DD-r2SCAN gives Ni on La's site in hexagonal La2O3 (space group P-3m1) (net spin 6 μB at charge +3 and 5 μB at charge +2) (remark: the same atoms are lower as another defect; the spin is unsure; such values missed their lab check) a free-to-bound emission linewidth at 0 K (electron capture in charge state +3) of 0.48 eV.
r2SCAN+rVV10//rev-vdW-DF2 predicts that the reaction Rh(CH2CHCH2)(CO)* → Rh(CH2CHCH2)* + CO* on Si-terminated MnP-type RhSi(011) (axes b < a < c) precovered with 6.3 Cl per nm² (1.58 nm² cell) (remark: the same calculation in rev-vdW-DF2 missed its lab check on clean surfaces' barriers; the barrier may be far too high, as the path may not begin at the reactant's lowest pose; it binds differently on the clean surface; the clean surface's value is doubtful) has a transition-state energy relative to that on the clean surface, both referenced to the gas phase of -0.02 eV.
r2SCAN gives the recoil ejection of H from the surface of H/Si(111) at 1 ML on top Si sites, with an excess of 5.2 H per nm² (topmost H, bonded to 1 surface Si atom, initial velocity along the outward normal, 1.15 nm² supercell, T = 0 K) (remark: this method missed its lab check on differences between elements' cohesive energies) an energy cost of removing a neutral hydrogen atom with all atomic positions fixed of 3.82 eV.
HSE06 + one-dimensional multiphonon theory predicts that zirconium-site iridium in monoclinic zirconia (M_tot = 2 μ_B at q = +1, M_tot = 1 μ_B at q = 0) (remark: the spin is unsure; the host also self-traps holes; from an extrapolated curve; depends on where the coupling is taken; such values missed their lab check badly, and real capture can be far faster) has a hole capture cross section by direct multiphonon emission at 300 K for the defect in charge state 0 of 3.3e-18 cm², a hole capture cross section by direct multiphonon emission at 150 K for the defect in charge state 0 of 2e-18 cm², a hole capture cross section by direct multiphonon emission at 450 K for the defect in charge state 0 of 6.8e-18 cm², a direct multiphonon hole capture coefficient at 300 K for the defect in charge state 0 of 2.1e-11 cm³/s and an activation energy of the hole capture cross section near 300 K for charge state 0 of 0.04 eV.
r2SCAN on r2SCAN+rVV10 geometries predicts that a C atom (bonded to H and 2 C; one of 4 alike) of intact adsorbed benzotriazole on uncovered (111) face of CoSi2 with a terminal silicon–cobalt–silicon trilayer (at a coverage of 0.91/nm²) has a C Bader charge (ground state) of -0.03 e, a q_Bader(C) with the core hole (hole charge included) of -1.23 e, a number of electrons gained by the adsorbate on core-hole formation from Bader analysis, which overestimates the charge transfer of 0.89 and a range (max − min) of C 1s shifts over like atoms in the initial-state approximation of 0.28 eV.
r2SCAN+rVV10 gives a surface Hf atom (bonded to 6 O, and to N of the adsorbate; 0.8 Å below the adsorbate-free surface's top heavy atom) beside the adsorbed product of the step SiH(NMe2)3 → SiH(NMe2)2* + NMe2* on bare monoclinic HfO2(-111) (coverage 0.76 per nm²) (remark: the product may have lower forms) a smallest bond length d(Hf–O) of 2.13 Å, a longest Hf–O bond length of 2.37 Å and a Hf(surface)-N(adsorbate) bond distance of 2.07 Å.
ωB97M-V/SMD//B3LYP-D4 gives IM2 along the aqueous-phase pathway for Si–N bond breaking by the OH⁻ anion in the Si(NH2)3-NH2 cluster model of silicon nitride (6 further explicit waters, etchant at 1 mol/L, associative path; at this point: adduct) a Si-N WBO (bond to leaving group) of 0.62, a net atomic charge of the silicon centre from intrinsic atomic orbitals of 1.71 e, an intrinsic atomic orbital (IAO) charge of the departing nitrogen of -0.98 e and a WBI of the newly formed Si–O bond of 0.70.
transition-state theory on ωB97M-V//r2SCAN+rVV10 gives the etch step CH3Cl(g) → CH3 (on 1 P) + Cl (on 1 Ga) (CH3Cl breaking its C-Cl bond) on GaP(110) at zero adsorbate coverage (cell area 1.25 nm²) (remark: not checked against measurements) a log10 of the rate per vacant site in s⁻¹ for barrier crossing from the gas phase, 1 Torr and 25 °C of -4.7, a log10 of the rate per vacant site in s⁻¹ for barrier crossing from the gas phase, 1 Torr and 250 °C of -1.9, a log10 of the rate per vacant site in s⁻¹ for barrier crossing from the gas phase, 1 Torr and 600 °C of -0.2, a log10 of the surface reaction rate constant in s⁻¹ at 25 °C, from the adsorbed state of -3.5, a log10 of the surface reaction rate constant in s⁻¹ at 250 °C, from the adsorbed state of 3.1 and a log10 of the surface reaction rate constant in s⁻¹ at 600 °C, from the adsorbed state of 6.7.
RPBE predicts that diffusion of the interstitial B along the Σ5 (310)[001] symmetric tilt grain boundary in CsCl-type NiAl (remark: not checked against measurements) has a migration barrier along [001] of 0.83 eV, a migration barrier along [1-30] of 2.62 eV, an excess migration barrier over bulk for the easiest direction of 0.65 eV and a migration barrier in the easiest direction minus the bulk's, plus the segregation energy of -2.45 eV.
r2SCAN predicts that Ru (ruthenium) (space group Fm-3m, no. 225) (under uniaxial strain perpendicular to (110), in-plane lattice parameters fixed) (remark: run without spin, though a magnetic state lies lower at the highest stress; past the first instability in r2SCAN) has a relative change in volume ΔV/V_0 under 24% tensile strain of 24.0 % and a relative change in volume ΔV/V_0 under 27% tensile strain of 27.0 %.
HISS gives a Si dangling bond (backed by two Si and one O) near the interface of HfO2 on Si(001) (0.4 Å into the Si from interface 1, the upper (001) face of Si against HfO2, total charge 0, reaction: Si-F + H2O → Si-OH + HF) (remark: one path at one site in one model; an end point may not be fully relaxed; not checked against measurements) a ΔE_rxn of 0.78 eV.
r2SCAN+rVV10 predicts that wz-GaN:Li,Zr with 8.33% Li and 16.7% Zr as percentages of all cation sites (cell and ions relaxed to zero stress, single Ga36Zr8Li4N48 SQS cell) (remark: not checked against measurements) has a piezoelectric coupling coefficient k_t^2 of 9.6 %.